DFT results

## ordered Sr<sub>0.5</sub>Ca<sub>0.5</sub>S (space group No. 129)
r2SCAN+rVV10 shifted to the HSE06 gap results
n(0): 2.11
ε<sub>∞</sub>: 4.44
index of refraction n for 589 nm light: 2.19
Δn(λ → ∞): 0.004
birefringence at 589 nm: 0.005
Abbe number: 19

## IrNi<sub>4</sub>La<sub>2</sub>Ge<sub>3</sub> (space group No. 115)
DFT-r2SCAN results
remark: metallic, and in good metals electrons carry most of the heat
bulk-to-shear modulus ratio: 3.20
longitudinal wave velocity: 4.40 km/s
transverse elastic wave velocity v<sub>t</sub>: 2.07 km/s
average speed of sound: 2.33 km/s
Debye temperature θ<sub>D</sub>: 269 K
κ<sub>L</sub>,min: 0.72 W/m-K